crystal; space group; functional; remark; ΔE_f [eV atom⁻¹]
FeCo2Ni2; R-3m; PET-OMat-S (machine-learned potential); -; 0.00
Sc3GeS2; #71; hybrid DFT (HSE06); doubtful: it includes the strain energy of another functional's geometry; -1.72
Sc2SeS; R3m; r2SCAN+rVV10; -; -2.06
Ta4Co5; #139; DFT (PBEsol); -; -0.19
Ta3Nb4C2N5; #156; mBEEF; doubtful: it includes the strain energy of another functional's geometry; -0.92
Sn3Ge2; #8; DFT (LDA); -; 0.16
Al2SiGeO6; #157; DFT (r2SCAN); -; -2.76
Nb2Cr3Si; #194; BEEF-vdW; -; -0.33